Simulation summary

crystal; system; functional; remark; result
amorphous In-Ga-Zn oxide (In:Ga:Zn = 1:3:2); "O atom (bonded to 2 Ga and 1 Zn; 3.14 Å from the defect) at an O vacancy holding two H (charge 0; as two H on metals; the missing O was bonded to 2 In and 1 Ga; nearest metals In at 1.8 Å, Ga at 1.8 Å, In at 2.3 Å, Ga at 3.1 Å and Ga at 3.2 Å)"; LAK on r²SCAN geometries; "such values missed their lab check; a learned potential made the glass"; ¹⁷O QCC (C_Q) 4.49 MHz
low-density amorphous InGaZnO4 (4.75 g/cm³); "O atom (bonded to 2 In, 1 Ga and 1 Zn; 2.57 Å from the defect) at interstitial H (charge -1; as H on metal; nearest metals Zn at 1.7 Å, In at 1.8 Å, Zn at 2.9 Å, In at 3.2 Å and Ga at 3.3 Å)"; DFT (r2SCAN); "such values missed their lab check; a learned potential made the glass; usually not the lowest form at this charge; the sign means little, as η is near 1"; "¹⁷O QCC (C_Q) 3.83 MHz; asymmetry parameter of the nuclear quadrupole interaction 0.95"
amorphous oxide with a metal composition of In:Ga:Zn = 2:1:1; "O atom (bonded to 3 In; 2.71 Å from the defect) at an O vacancy holding one H (charge -1; as H on metal; the missing O was bonded to 2 In and 2 Zn; nearest metals Zn at 1.5 Å, Zn at 2.1 Å, In at 2.5 Å, In at 2.5 Å and In at 2.9 Å)"; HSE06 on r²SCAN geometries; "such values missed their lab check; a learned potential made the glass; it may ionize in a larger cell; metals trap two of the electrons, and in HSE06 such forms are almost never as stable as charge +1; includes a lasting rearrangement of the glass"; ¹⁷O QCC (C_Q) 5.38 MHz
amorphous oxide with a metal composition of In:Ga:Zn = 1:1:4; O atom (bonded to 4 Zn at 1.92 to 2.06 Å), quenched sample no. 4, free of defects; HSE06 on r²SCAN geometries; "such values missed their lab check; a learned potential made the glass"; ¹⁷O QCC (C_Q) -2.22 MHz
In2O3 with an amorphous structure; "O atom (bonded to 4 In; 3.36 Å from the defect) at interstitial H (charge +1; as a hydroxyl; nearest metals In at 2.5 Å, In at 2.6 Å, In at 2.7 Å, In at 2.8 Å and In at 3.0 Å)"; DFT (r2SCAN); "such values missed their lab check; a learned potential made the glass"; "¹⁷O QCC (C_Q) -3.57 MHz; asymmetry parameter of the nuclear quadrupole interaction 0.56"
amorphous oxide with a metal composition of In:Ga:Zn = 2:1:2; O atom (bonded to 1 In, 1 Ga and 1 Zn at 1.93 to 2.08 Å), quenched sample no. 3, free of defects; r²SCAN with semicore states; "such values missed their lab check; a learned potential made the glass"; ¹⁷O QCC (C_Q) 3.49 MHz
Ga2O3 with an amorphous structure; O atom (bonded to 3 Ga at 1.81 to 1.90 Å) (the higher in coupling of 2 such), quenched sample no. 1, free of defects; HSE06 on r²SCAN geometries; "such values missed their lab check; a learned potential made the glass"; ¹⁷O QCC (C_Q) 6.29 MHz
amorphous In-Ga-Zn oxide (In:Ga:Zn = 3:2:1); "O atom (bonded to 2 In and 2 Ga; 3.46 Å from the defect) at interstitial H (charge +1; as a hydroxyl; nearest metals In at 2.5 Å, In at 2.7 Å, In at 2.7 Å, In at 2.9 Å and Ga at 2.9 Å)"; LAK on r²SCAN geometries; "such values missed their lab check; a learned potential made the glass"; ¹⁷O QCC (C_Q) 3.75 MHz
amorphous InZnO_x (In/Zn = 1/1); "O atom (bonded to 1 In and 3 Zn; 3.34 Å from the defect) at interstitial H (charge -1; as H on metal; nearest metals Zn at 1.7 Å, Zn at 1.8 Å, In at 2.2 Å, Zn at 3.3 Å and Zn at 3.3 Å)"; HSE06 on r²SCAN geometries; "such values missed their lab check; a learned potential made the glass; usually not the lowest form at this charge; includes a lasting rearrangement of the glass"; ¹⁷O QCC (C_Q) -2.28 MHz
amorphous oxide with a metal composition of In:Ga:Zn = 3:1:2; "O atom (bonded to 1 In, 1 Ga and 1 Zn; 3.53 Å from the defect) at interstitial H (charge +1; as a hydroxyl; nearest metals In at 2.5 Å, Zn at 2.5 Å, Zn at 2.5 Å, Ga at 2.7 Å and Ga at 3.0 Å)"; HSE06 on r²SCAN geometries; "such values missed their lab check; a learned potential made the glass"; ¹⁷O QCC (C_Q) 4.59 MHz
amorphous oxide with a metal composition of In:Ga:Zn = 4:2:3; "O atom (bonded to 1 In, 1 Ga and 2 Zn; to 1 In, 1 Ga and 1 Zn without the defect; 2.80 Å from the defect) at an O vacancy holding two H (charge 0; as two H on metals; the missing O was bonded to 2 In and 2 Ga; nearest metals Ga at 1.7 Å, Ga at 2.2 Å, In at 2.4 Å, In at 2.4 Å and Zn at 3.6 Å)"; LAK on r²SCAN geometries; "such values missed their lab check; a learned potential made the glass"; ¹⁷O QCC (C_Q) 3.28 MHz
amorphous InZnO_x (In/Zn = 2/1); O atom (bonded to 2 In and 1 Zn at 1.97 to 2.21 Å), quenched sample no. 2, free of defects; DFT (r2SCAN); "such values missed their lab check; a learned potential made the glass"; "¹⁷O QCC (C_Q) 2.43 MHz; asymmetry parameter of the nuclear quadrupole interaction 0.83"
amorphous In-Zn oxide (In:Zn = 1:3); "O atom (bonded to 3 In and 1 Zn; 3.58 Å from the defect) at an O vacancy holding two H (charge 0; as two H on metals; the missing O was bonded to 1 In and 3 Zn; nearest metals Zn at 2.1 Å, Zn at 2.1 Å, Zn at 2.3 Å, In at 2.3 Å and Zn at 3.2 Å)"; DFT (r2SCAN); "such values missed their lab check; a learned potential made the glass"; "¹⁷O QCC (C_Q) 3.26 MHz; asymmetry parameter of the nuclear quadrupole interaction 0.83"
amorphous GaZnO_x (Ga/Zn = 1/5); O atom (bonded to 1 Ga and 3 Zn at 1.86 to 2.19 Å), quenched sample no. 1, free of defects; r²SCAN with semicore states; "such values missed their lab check; a learned potential made the glass"; ¹⁷O QCC (C_Q) -2.20 MHz
amorphous In-Ga-Zn oxide (In:Ga:Zn = 2:2:1); O atom (bonded to 1 In and 2 Ga at 1.81 to 2.12 Å), defect-free, quenched sample 2; DFT (r2SCAN); "such values missed their lab check; a learned potential made the glass"; "¹⁷O QCC (C_Q) -4.22 MHz; asymmetry parameter of the nuclear quadrupole interaction 0.85"
amorphous oxide with a metal composition of In:Ga:Zn = 5:1:3; "O atom (bonded to 3 In; 3.34 Å from the defect) at an O vacancy (charge 0; the missing O was bonded to 4 In; nearest metals In at 1.7 Å, In at 1.9 Å, In at 2.1 Å, In at 2.6 Å and Zn at 3.2 Å)"; DFT (r2SCAN); "such values missed their lab check; a learned potential made the glass; it may ionize in a larger cell"; "¹⁷O QCC (C_Q) 3.99 MHz; asymmetry parameter of the nuclear quadrupole interaction 0.66"
amorphous In-Ga oxide (In:Ga = 3:1); "O atom (bonded to 3 In; 3.97 Å from the defect) at an O vacancy (charge +2; the missing O was bonded to 4 In and 1 Ga; nearest metals Ga at 2.2 Å, In at 2.2 Å, In at 2.4 Å, In at 2.5 Å and In at 2.6 Å)"; LAK on r²SCAN geometries; "such values missed their lab check; a learned potential made the glass; includes a lasting rearrangement of the glass"; ¹⁷O QCC (C_Q) 5.16 MHz
amorphous oxide with a metal composition of In:Ga:Zn = 1:2:1; "O atom (bonded to 2 In and 2 Zn; 3.65 Å from the defect) at an O vacancy (charge +2; the missing O was bonded to 1 In, 1 Ga and 1 Zn; nearest metals Zn at 2.1 Å, Ga at 2.7 Å, In at 2.9 Å, Zn at 3.4 Å and Ga at 3.5 Å)"; HSE06 on r²SCAN geometries; "such values missed their lab check; a learned potential made the glass; includes a lasting rearrangement of the glass"; ¹⁷O QCC (C_Q) 1.37 MHz